We ran r2SCAN meta-GGA on Ca<sub>3</sub>MgSO<sub>3</sub> [Amm2, no. 38] (remark: doubtful) and found that its mean electron effective mass is 0.59 m_e. When a neutral Sr vacancy (next to 2 S and 4 Se) in Sr4SSe3 [P2/c] (32-atom cell) is calculated with BEEF-vdW (remark: doubtful: the moment doesn't fit the electron count, so bands are partly filled on this k-mesh), the net spin moment of the cell is 1.645 μB and the largest spin moment on one atom is 0.182 μB. When the TiTaNb<sub>2</sub>C<sub>3</sub> (11-20) surface [R3m, no. 160] (4.7 Å thick film) is calculated with r2SCAN meta-GGA, the mean distance to the nearest neighbour is 2.047 Å, the distance between the film's outermost nuclei is 3.079 Å and the shortest distance between two atoms is 1.989 Å. When a neutral In interstitial in In5Ga3Se7S [P1] (32-atom cell, from the pure elements) is calculated with r2SCAN+rVV10 (remark: doubtful: it includes the strain energy of another functional's geometry), the formation energy is 1.49 eV. We ran PBEsol+DMFT on the SrLaNiO<sub>4</sub> (100) surface [I4mm, no. 107] (3.8 Å thick film) and found that its largest lasting moment of a d shell in the paramagnet is 0.943 μB, its largest instantaneous moment of a d shell is 1.389 μB and its mass enhancement of the quasiparticles is 3.125. When the P<sub>i</sub> (q = 0) defect in CaMgCu<sub>2</sub>P<sub>2</sub> [P-3m1, no. 164] (24-atom supercell, elemental reference states) is calculated with DFT-LDA (remark: doubtful: it includes the strain energy of another functional's geometry), the formation energy is 1.65 eV. When the V<sub>Br</sub> (q = 0) defect in RbScHgBr<sub>6</sub> [P312, no. 149] (27-atom supercell, elemental reference states) is calculated with DFT (PBEsol), the formation energy is 2.14 eV. When Ti<sub>2</sub>TaGe<sub>2</sub> [P4/mbm, no. 127] is calculated with PET-OMAD-S (machine-learned potential), the bulk modulus is 152 GPa. We ran HSE06 hybrid DFT on Sb substituting for P (site 2 of 4) in In2GaP2As [Cm] (1 in 12) (remark: doubtful: it includes the strain energy of another functional's geometry) and found that its substitution energy is 0.71 eV. When Au<sub>4</sub>Cu<sub>5</sub>Zn [C2/m, no. 12] is calculated with HSE06 hybrid DFT (remark: doubtful: it includes the strain energy of another functional's geometry), the formation energy is -0.11 eV/atom. When the P<sub>S</sub> defect (2-fold site) in PtGeS<sub>2</sub>Se [C2/m, no. 12] (dopant: P, 8.33%) is calculated with r2SCAN meta-GGA, the calculated widest gap near the Fermi level is 0.527 eV and the calculated gap between filled and empty levels is 0.527 eV. When YSeF [P4/nmm] is calculated with SevenNet-0 (machine-learned potential), the formation energy is -2.84 eV/atom.